Calculations on In2ScAlO6 (P4/mmm) with PBEsol yield a mass per unit volume of 5.797 g cm⁻³, an average nearest-neighbor distance of 2.027 Å, an a-axis lattice constant of 3.864 Å, a unit-cell edge length c of 7.626 Å and a ⟨d⟩ from the In site to its 12 NNs of 2.721 Å. Experimentally, WN (phase not stated) at ambient pressure has a density of 15940 kg/m³. Calculations on zincblende tungsten mononitride (at 8 GPa) with PBE yield a mass per unit volume of 13.35 g cm⁻³, an average nearest-neighbor distance of 1.999 Å and a min. NN distance for W of 1.999 Å. With PBE, we obtain for Rb₂AuMnCl₆ (P3̄m1, #164) a mass per unit volume of 3.721 g cm⁻³, an average nearest-neighbor distance of 2.726 Å, an a-axis lattice constant of 7.181 Å, a unit-cell edge length c of 6.352 Å and a ⟨d⟩ from the Rb site to its 12 NNs of 3.705 Å. Calculations on PbGeTe2 (R3m) with LDA yield a mass per unit volume of 7.803 g cm⁻³, an average nearest-neighbor distance of 2.986 Å, an a-axis lattice constant of 4.294 Å, a unit-cell edge length c of 21.39 Å and a ⟨d⟩ from the Pb site to its 6 NNs of 3.168 Å. With PBE+D3(BJ), we obtain for Al₃B₃N₄Sb₂ (Amm2, #38) a mass per unit volume of 4.228 g cm⁻³, an average nearest-neighbor distance of 1.680 Å, an a-axis lattice constant of 5.714 Å, a unit-cell edge length b of 3.038 Å, a unit-cell edge length c of 18.69 Å and a ⟨d⟩ from the Sb site to its 2 NNs of 2.280 Å. When BaTiO3 (P4mm) at ambient pressure is measured, the density is 5.9 g/cm³. With PBE, we obtain for orthorhombic barium metatitanate (at 4 GPa) a mass per unit volume of 5.942 g cm⁻³, an average nearest-neighbor distance of 2.075 Å and a min. NN distance for Ti of 1.868 Å. With r2SCAN+D3(BJ), we obtain for SnMgO2 (P4mm) a mass per unit volume of 4.218 g cm⁻³, an average nearest-neighbor distance of 2.035 Å, an a-axis lattice constant of 3.815 Å, a unit-cell edge length c of 4.734 Å and a ⟨d⟩ from the Mg site to its 4 NNs of 1.984 Å. Calculations on LaScAl₂O₆ (I4̄2m, #121) with PBEsol yield a mass per unit volume of 5.488 g cm⁻³, an average nearest-neighbor distance of 1.971 Å, an a-axis lattice constant of 5.211 Å, a unit-cell edge length c of 7.439 Å and a ⟨d⟩ from the Sc site to its 4 NNs of 2.165 Å.